DFT results

According to SevenNet-l3i5 (machine-learned potential), Au₅In [P6̄2m] has a lowest optical phonon at the zone centre (negative if imaginary) of 24.32 cm⁻¹.
According to PBEsol, Ru₂CoAl₄ [P4/mmm] has a lowest optical phonon at the zone centre (negative if imaginary) of 101.0 cm⁻¹.
According to PBEsol, Fe₃Al₂Ga [P3̄m1] has a lowest optical phonon at the zone centre (negative if imaginary) of 149.2 cm⁻¹.
At the MACE-MPA-0 (machine-learned potential) level, CsBe4As3 [P4/mmm] shows a lowest optical phonon at the zone centre (negative if imaginary) of 45.62 cm⁻¹.